Computed values

transition-state theory on rev-vdW-DF2//r2SCAN+rVV10 gives the reaction RuCp2 → Ru(C5H5)* + C5H5* (RuCp2 = bis(cyclopentadienyl)ruthenium) on clean (100) surface of TiN (supercell area 1.16 nm², p_gas = 10 Pa) (remark: this method missed its lab check on sticking probabilities; a structure isn't fully relaxed; with estimated vibrations) a log10 of net reaction events per site per second at 150 °C, disregarding competing reactions of -18.3, a log10 of net reaction events per site per second at 250 °C, disregarding competing reactions of -14.7, a log10 of net reaction events per site per second at 350 °C, disregarding competing reactions of -12.3 and a log10 of net reaction events per site per second at 450 °C, disregarding competing reactions of -10.5.
transition-state theory on optB88-vdW//r2SCAN+rVV10 gives the reaction RuCpEt(CO)2 → Ru(C5H5)Et(CO)* + CO* (RuCpEt(CO)2 = dicarbonyl(cyclopentadienyl)(ethyl)ruthenium) on bare (111) face of platinum (supercell area 1.07 nm², p_gas = 10 Pa) (remark: r2SCAN+rVV10 missed its lab check on sticking probabilities; its electronic state is in doubt) a log10 of net reaction events per site per second at 150 °C, disregarding competing reactions of 4.2, a log10 of net reaction events per site per second at 250 °C, disregarding competing reactions of 4.0, a log10 of net reaction events per site per second at 350 °C, disregarding competing reactions of 3.7 and a log10 of net reaction events per site per second at 450 °C, disregarding competing reactions of 2.8.
transition-state theory on HSE06-D3(BJ)//r2SCAN+rVV10 predicts that the reaction C8H18O3P* + H2 → OctPO3H2 + H* at a full inhibitor layer of octylphosphonic acid (bound by OctPO3H2 + OH* → PC8H18O3* + H2O; 0.7 per nm²) on methylated amorphous SiO2 (a model of SiOCH), with 2.8 Si-CH3 and 1.4 OH per nm² (1.45 nm² cell, gas at 10 Pa) (remark: r2SCAN+rVV10 missed its lab check on layers' densities and losses; crowded by its periodic images; one patch of a glass that a learned potential made; the slab may have a lower form) has a log10 of net reaction events per site per second at 150 °C, disregarding competing reactions of -13.9, a log10 of net reaction events per site per second at 250 °C, disregarding competing reactions of -10.7, a log10 of net reaction events per site per second at 350 °C, disregarding competing reactions of -8.5 and a log10 of net reaction events per site per second at 450 °C, disregarding competing reactions of -7.0.
transition-state theory on rev-vdW-DF2//r2SCAN+rVV10 gives the reaction Si-H* + Ge2H6 → Si-GeH3* + GeH4 on Si(100)-(2×1) with H-Si-Si-H surface dimers (one H per dimer atom) (supercell area 1.18 nm², p_gas = 10 Pa) (remark: this method missed its lab check on sticking probabilities; an upper limit; with estimated vibrations) a log10 of net reaction events per site per second at 150 °C, disregarding competing reactions of -21.0, a log10 of net reaction events per site per second at 250 °C, disregarding competing reactions of -16.9, a log10 of net reaction events per site per second at 350 °C, disregarding competing reactions of -14.0 and a log10 of net reaction events per site per second at 450 °C, disregarding competing reactions of -11.9.